Simulation summary

GaIn₂PAs₂ (Imm2), +1.5% (100) biaxial strain, out-of-plane dimension fixed; DFT-PBE; strain energy 4.718 meV per atom; mean in-plane stress σ∥ (positive = tensile) 1.898 GPa
WO₃ (tungstia) (Pm3̄m), (110) biaxial strain, ε = -2%; DFT-PBE; calculated Eg 0.56 eV [expt.: unstrained WO3 (phase not stated): band gap = 2.8 eV (indirect, approximate)]
ZnAgLa (P6̄m2); RPBE; V/N 24.9 Å³ per atom
InScO₃ (Pm3̄m); MACE-MPA-0 (machine-learned potential); min. optical phonon freq. at Γ (imag. as negative) -228.3 cm⁻¹